[r2SCAN+rVV10] organosilicate glass (SiCOH) with one methyl group to each Si (modelled as Si22C22O33H66), reaction Si-CH3 + H2S → Si-SH + CH4 of one molecule with one Si-CH3 bond, at one 1.84 Å bond picked as typical, with the attacked Si bonded to O at 1.63, O at 1.63, O at 1.63 and C at 1.84 Å, and the leaving C to 3 H and 1 Si at angles of 111°, 111° and 111° to the bond (remark: barely checked against measurements; the glass is a bond-switching model; probably about 0.2 eV too low, to judge by coupled cluster on molecules): E(TS) − E(free molecule) − E(empty glass) = 2.37 eV, E_TS − E(lowest state of the molecule beside the bond) = 2.43 eV
[r2SCAN+rVV10] Si(100)-(2×1), with one H on each dimer atom, etch step H2O2(g) → H2O (near the surface, with no covalent bond to it) + O (on the site's neighbour Si and a further Si), with the surface's Si-Si parted (the first reaction of H2O2 near the Si-Si back bond of (*Si)2(*SiH)SiH; biaxially strained by -2%), 1.14 nm² cell: scissile O–O bond length in the transition-state geometry = 1.78 Å, ν_imag(TS) (lower bound) = 637 cm^-1
[optB86b-vdW on r2SCAN geometries] Nb4N3 (I4/mmm), vacancy-mediated migration of Ga, substitutional on the Nb site, paired with V_Nb (remark: not checked against measurements): solute–vacancy binding energy (positive = attractive) = 0.39 eV
[r2SCAN on HSE06 geometries] polar orthorhombic hafnium(IV) oxide (Pca21), interstitial O next to interstitial O, charge +1, spin 1/2, about C1 symmetry, nucleus: O with 1 O at 1.43 Å and 3 Hf at 2.08 to 2.73 Å, part of the defect, 3.19 Å from the atom with the most spin (remark: this charge is never the stable one; the electron may be partly the host's own): C_Q(¹⁷O) = -16.9 MHz, spin density integrated over the atom's Voronoi cell = 0.057 electrons
[LAK on r2SCAN geometries] amorphous In-Ga-Zn oxide (In:Ga:Zn = 1:1:2), Ga atom (bonded to 4 O; 3.82 Å from the defect) at an O vacancy holding one H (charge -1; as H on metal; the missing O was bonded to 2 In and 2 Zn; nearest metals Zn at 1.7 Å, Zn at 2.0 Å, In at 2.1 Å, In at 2.1 Å and In at 3.1 Å) (remark: such values missed their lab check; a learned potential made the glass; it may ionize in a larger cell; metals trap two of the electrons, and in HSE06 such forms are almost never as stable as charge +1): ⁷¹Ga quadrupole coupling C_Q (eQV_zz/h) = 15.2 MHz
[PBEsol] ScN (scandium(III) nitride) (Fm-3m), stretched along [100], otherwise unconstrained (remark: not checked against measurements; in r2SCAN an instability sets in before the peak): nominal tensile strain at the stress maximum = 20 %
[rev-vdW-DF2] reaction Ni(dmap)2* → Ni(CH3N(CH3)CH2C(CH3)O)(dmap)* + H* on Ni/Si-terminated NiSi(111) precovered with 3.9 CH3 per nm², 1.54 nm² cell, dmap: 1-dimethylamino-2-propoxide (remark: this method missed its lab check on clean surfaces' barriers; the barrier may be far too high, as the path may not begin at the reactant's lowest pose; the layer rearranges into a higher form than its reference, and a lower one may exist): saddle-point energy with respect to the gaseous reactant = 0.67 eV
[rev-vdW-DF2//r2SCAN+rVV10] adsorbate-free β-Ga2O3(010), reaction GaCl3* + N2H4(g) → GaCl3(N2H4)* at a top Ga atom (originally bonded to 3 O), simulation cell with a 1.37 nm² cross-section parallel to the surface (remark: not checked against measurements; a state may be metastable; the surface is metastable, as it has a lower form): reaction energy of the ligand's uptake = -1.52 eV
[DD-r2SCAN] BN (boron nitride) (F-43m), N-site vacancy, N↑ − N↓ equivalent to 1 μB at q = 0 and 0 μB at q = -1 (remark: a lower electronic state was found; such values missed their lab check): lattice relaxation energy in charge state 0, starting from the relaxed structure of charge state -1 = 1.85 eV, electron–phonon coupling strength (Huang–Rhys factor) in charge state 0, from the geometry of charge state -1 = 24, effective mode energy in charge state 0, one-dimensional 0/-1 configuration coordinate = 73 meV, lattice relaxation energy in charge state -1, starting from the relaxed structure of charge state 0 = 1.42 eV, electron–phonon coupling strength (Huang–Rhys factor) in charge state -1, from the geometry of charge state 0 = 19, effective mode energy in charge state -1, one-dimensional 0/-1 configuration coordinate = 71 meV
[HSE06] interstitial hydrogen near the interface between HfSiO4 and Si(001), 7.9 Å into the Si from interface 2, lower (001) face of Si against HfSiO4, bonded to 2 Si at charge +1 and to 1 Si at charge -1 (remark: one site in one model; a metastable level; this method missed its lab check): vertical trap level E_T − E_V(Si) for charge +1 → 0 = 0.91 eV, relaxation energy after the vertical transition from charge +1 to 0 = 0.09 eV, vertical trap level E_T − E_V(Si) for charge 0 → +1 = 0.75 eV, relaxation energy after the vertical transition from charge 0 to +1 = 0.08 eV, configuration-coordinate difference ΔQ between the +1 and 0 charge states = 1.3 amu^½ Å
[HSE06 on r2SCAN geometries] amorphous indium zinc oxide with an atomic In:Zn ratio of 1:3, Zn atom (bonded to 5 O; 3.17 Å from the defect) at an O vacancy holding one H (charge +1; as H on metal; the missing O was bonded to 1 In and 3 Zn; nearest metals Zn at 1.7 Å, Zn at 2.2 Å, In at 2.2 Å, Zn at 2.5 Å and Zn at 3.2 Å) (remark: such values missed their lab check; a learned potential made the glass): ⁶⁷Zn quadrupole coupling constant (C_Q) = 16.9 MHz
[r2SCAN] amorphous In-Ga oxide (In:Ga = 1:1), In atom (with a share of the trapped electrons; neighbours O at 2.04, 2.17, 2.22 and 2.44 Å; nearest metal Ga at 2.79 Å; 1.78 Å from the defect) at an O vacancy with one H 4.3 Å away (charge -1; as H on metal; the missing O was bonded to 1 In and 2 Ga; the metals nearest to the vacant site are Ga at 1.6 Å, Ga at 1.7 Å, In at 1.8 Å, Ga at 2.7 Å and Ga at 4.2 Å) (remark: a learned potential made the glass; metals trap two of the electrons, and in HSE06 such forms are almost never as stable as charge +1): number of s electrons gained within the atom's sphere on introducing the defect = 0.12
[RPBE] C diffusion in bulk fcc Au (remark: the same calculation in r2SCAN missed its lab check): ΔE_sub of C relative to the most stable C state there = 0.56 eV, energy penalty for interstitial occupancy by C relative to its most stable state there = 0.00 eV
[HISS] regular Si-O bond near the interface of nitrided SiO2 on the Si(001) surface, 0.9 Å into the amorphous SiO2 from interface 1, total charge 0, reaction: among the atoms of Si-O + H2O, a step that breaks O-H and forms Si-O and O-H (remark: one path at one site in one model; a more direct path may be much lower; a higher saddle may be missing; not checked against measurements): E_TS − E_FS = 0.56 eV
[LDA on r2SCAN+rVV10 geometries] (001)-oriented polar orthorhombic ZrO2 (space group Pca2_1) between short-circuited (110)-oriented tungsten electrodes, 8 cation planes thick, bcc W strained to fit the film, abrupt single-domain model, polarization counted from cubic fluorite, with 1 O added for each outermost cation at its top interface (remark: not checked against measurements): ΔΦ_Bn (mean of top and bottom interfaces, up minus down polarization) = -0.45 eV, energy difference between polarization states (up minus down) = -0.10 J m-2
[rev-vdW-DF2] bare (110)-oriented Mo, band of the antisymmetric C-H stretch of CH2 bonded to C and three Mo (one mode per cell) at the reacting site before the step Et* + H* → C2H6 (earlier: C2H6 dissociates at a bond to H), cell covering 1.1 square nanometres (remark: such values missed their lab check in r2SCAN+rVV10): harmonic normal-mode frequency = 2600 cm^-1